Simulation summary

Crystal  Case  Functional  WF [eV]
Ru1 Ta5 W4  (110) film, about 9 Å thick, with Ni for the outermost Ru  HSEsol  4.9